First-principles data

Within DFT (r2SCAN), LuW (Pm-3m) is found to have a heat of formation of 0.81 eV/atom.
CsLiHgSe2 (I-4m2) was studied in hybrid DFT (HSE06), where its calculated lowest direct bandgap equals 1.73 eV.
Within r2SCAN+rVV10, FeMnAsTe (Pmm2) is found to have a maximum local magnetic moment of 3.65 Bohr magnetons, a saturation magnetisation μ_0M_s of 0.00 T and an energy of the lowest non-ferromagnetic order relative to the ferromagnetic state of -307 meV per magnetic atom.
Ta2NiBa3O9 (P-3m1) was studied in DFT-PBE, where its density ρ equals 7.81 g cm⁻³, its E_compound − E_competing phases equals 0 meV per atom and its atomization energy per atom equals 6.37 eV/atom. When it is measured, the density is 8.017 g/cm³ (1:2 ordered hexagonal perovskite, theoretical density from lattice parameters).
Al2CaSe4 (Cccm) was studied in r2SCAN+rVV10, where its B0 equals 40 GPa.
Within r2SCAN+rVV10, Ba2Si (Pnma) is found to have a calculated band gap of 0.12 eV.
Within DFT (r2SCAN), TaSc2LiC2 (P63/mmc) (ISPIN = 1) is found to have a density ρ of 5.19 g cm⁻³, an atomization energy per atom of 6.05 eV/atom and a D(EF) of 0.53 per eV per atom.
cubic V2FeO4 was studied in DFT (r2SCAN), where its density ρ equals 5.01 g cm⁻³. In experiments on it, the density is 4.89 g/cm³ (spinel, X-ray density).
FeNi (Pnma) was studied in DFT-PBE, where its total magnetic moment per atom equals 1.65 μB/atom. As measured, Fe0.5Ni0.5 (alloy, Fm-3m) has a saturation moment per atom of 1.56 μB (single crystal, 300 K, disordered, volume magnetization).
Within DFT (r2SCAN), Be4CdTe5 (I-4) is found to have a high-frequency dielectric constant of 7.11, a frequency of the lowest-lying optic mode at the zone centre of 73 cm⁻¹ and a highest optical phonon frequency for q → 0 including the nonanalytic term of 478 cm⁻¹.
FeCuNa2O4 (P21/m) was studied in r2SCAN+U, where its density ρ equals 4.61 g cm⁻³ and its E_compound − E_competing phases equals 24 meV per atom.
Within DFT (r2SCAN), RbLiBr2 (I-42d) is found to have a density ρ of 3.29 g cm⁻³, an E_compound − E_competing phases of 37 meV per atom and an atomization energy per atom of 3.08 eV/atom.
RbN3 (R-3m) was studied in r2SCAN+rVV10, where its calculated band gap equals 4.35 eV.
FeNa4O5 (C2/m) was studied in r2SCAN+U, where its maximum local magnetic moment equals 2.61 Bohr magnetons, its saturation magnetisation μ_0M_s equals 0.00 T and its energy of the lowest non-ferromagnetic order relative to the ferromagnetic state equals -7 meV per magnetic atom.
Within DFT-PBE, YKTe2 (R-3m) is found to have a total magnetic moment per atom of 0.00 μB/atom.
Au2MnGd (R-3m) was studied in DFT (r2SCAN), where its total magnetic moment per atom equals 0.78 μB/atom.
Ti2ZnGa (P4/mmm) was studied in DFT (r2SCAN), where its heat of formation equals -0.42 eV/atom.
Within DFT (r2SCAN), ThSbN (Cmcm) is found to have a V/N of 23.3 Å^3/atom.
Within r2SCAN+U, Mo5Mn2K6O20 (P1) is found to have a heat of formation of -2.11 eV/atom.
Within DFT (r2SCAN), SnRuLa (P4/nmm) is found to have a V/N of 25.3 Å^3/atom.
Within DFT-PBE, Zr3La4O12 (P-1) is found to have a calculated lowest direct bandgap of 3.95 eV.
Within G0W0@r2SCAN, before the exciton, GaNaSeS (Cc) is found to have a calculated QP gap Eg (G₀W₀, no e–h interaction) of 3.90 eV.
Within r2SCAN+rVV10, Co2RbTeO6 (P312) is found to have a G-modulus of 30 GPa and a Young modulus of 79 GPa.
Within r2SCAN+rVV10, LuRhI (P-3m1) is found to have a density ρ of 8.09 g cm⁻³, an E_compound − E_competing phases of 97 meV per atom, an atomization energy per atom of 5.03 eV/atom and a D(EF) of 0.16 per eV per atom.